Computed values

reaction Rh(acac)(cod)* → Rh(CH3C(O)CHC(CH2)O)(cod)* + H* on Rh(111) precovered with 0.6 acac per nm², 1.57 nm² cell, acac: acetylacetonate, cod: 1,5-cyclooctadiene by r2SCAN+rVV10//rev-vdW-DF2 (remark: the same calculation in rev-vdW-DF2 missed its lab check on clean surfaces' barriers; the slab's lower magnetic state isn't used) → activation energy (E_a) relative to the adsorbed reactant state 0.39 eV, ΔE_TS relative to the clean surface (gas-phase reference for both) 0.04 eV
the gas-phase reaction SiH3(NMe2) + H2O → SiH2(NMe2)(OH) + H2 by transition-state theory on PBE0-D3(BJ) (remark: not checked against measurements; the barrier from the reactants' complex may be much higher) → common logarithm of the pseudo-unimolecular rate constant in s⁻¹ at 200 °C with the co-reactant at 100 Pa -11.0, common logarithm of the pseudo-unimolecular rate constant in s⁻¹ at 300 °C with the co-reactant at 100 Pa -8.8, common logarithm of the pseudo-unimolecular rate constant in s⁻¹ at 400 °C with the co-reactant at 100 Pa -7.1
fluorinated β-Ga2O3(010) with 11.6×10¹⁴ F/cm², reaction GaBr3* → Ga vacancy + GaBr3(g) at a top Ga atom (originally bonded to 3 F and 2 O), A = 1.37 nm² per surface cell by ωB97M-V//r2SCAN+rVV10 (remark: not checked against measurements; a state may be metastable; the surface is metastable, as it has a lower form) → desorption energy of the volatile etch product 3.57 eV
Sn in place of one Co atom 0.9 Å below the Co/Si-terminated CoSi(100) surface, Sn relaxes off the site by BEEF-vdW on rescaled rev-vdW-DF2 geometries (remark: the same calculation in rev-vdW-DF2 missed its lab check on pure metals; the clean slab may be magnetic) → substitution energy (Sn taken from solid α-Sn, Co returned to ferromagnetic solid Co) 0.53 eV
Ta(NMe2)5 adsorbed on bare α-quartz SiO2(0001), closed by siloxane bridges, adsorbed without dissociation, 0.70/nm² by HSE06-D3//r2SCAN+rVV10 (remark: not checked against measurements) → binding energy to the surface (negative if bound) -0.83 eV
slab model of the tetragonal HfO2 (001) surface (P42/nmc, free-standing, 6 cation layers), indexing cell 3.6 Å × 3.6 Å × 5.2 Å, HF uptake of 1 per 25 Å² per side by r2SCAN on r2SCAN+rVV10 geometries (remark: not checked against measurements) → E(parent bulk) − E(monoclinic P21/c bulk) 147.5 meV per cation
CoSi2(111) without adsorbates, its outer trilayer consisting of one Co plane between two Si planes, N atom (bonded to 3 C, and to Si of the surface) of intact adsorbed NMe3, adsorbed at an areal density of 0.91/nm² by RPBE ΔSCF on r2SCAN+rVV10 geometries (remark: not checked against measurements) → core-level N 1s binding-energy shift (relative to N bonded to 3 C in gaseous NMe3, after adding the adsorbate-free surface's work function) 0.96 eV
N dangling bond (backed by three Al) near the interface of Al2O3 on Al0.25Ga0.75N(0001), 1.1 Å into the Al0.25Ga0.75N from interface 2, the N face, (000-1), of Al0.25Ga0.75N against Al2O3, total charge 0, reaction: N• + H2 → N-H + H by HISS (remark: one path at one site in one model; the H2 is bound to the site; the released atom ends up bonded, not free; not checked against measurements) → E_FS − E(DB⁰) − E(H2, gas) -0.09 eV, reaction energy at infinite separation of reactants and products -0.32 eV
Cu in Fm-3m, C migration by the interstitial mechanism by r2SCAN + harmonic transition-state theory (remark: this method missed its lab check on diffusivities) → log10 of the diffusion coefficient in m²/s at 100 °C -21.2, log10 of the diffusion coefficient in m²/s at 400 °C -14.2, log10 of the diffusion coefficient in m²/s at 800 °C -11.0, apparent activation energy of the diffusion coefficient at 400 °C 1.16 eV, log10 of the diffusion pre-exponential factor D_0 (m²/s) at 400 °C -5.6
NH2/H-terminated AlN(10-10), with one NH2 per surface Al and one H per surface N, reaction N-H* + HfCl4 → N-HfCl3* + HCl (first ligand exchange), lateral cell area of 0.93 nm² by RPBE//r2SCAN+rVV10 (remark: r2SCAN+rVV10 missed its lab check on barriers; other bonds change too) → transition-state energy relative to the adsorbed state 0.79 eV, E_TS − E(separated reactants) 0.34 eV, reverse barrier relative to an intermediate state 0.54 eV, overall reaction barrier, maximum energy rise from any state to a subsequent state, including product desorption 1.00 eV
the gas-phase dissociation C2F5COF → CF3CFCFO + F, parent molecule: pentafluoropropionyl fluoride by ωB97M-V//ωB97X-D3(BJ) (remark: not checked against measurements) → bond dissociation energy (BDE) at 0 K 4.59 eV
thermal Ir ALD on Ir(111) with (EtCp)Ir(COD) as the precursor and O2 as the co-reactant, doses: 10 Pa for 2 s then 100 Pa for 10 s, with 5 s purges, cod: 1,5-cyclooctadiene by a mean-field microkinetic model on rev-vdW-DF2 (worse than guessing on published processes) (remark: this model missed its lab check; the model has no sink for the precursor's carbon, so any that stays limits growth; self-limited growth) → net Ir loading per cycle at T = 300 °C 0.40 atoms/nm²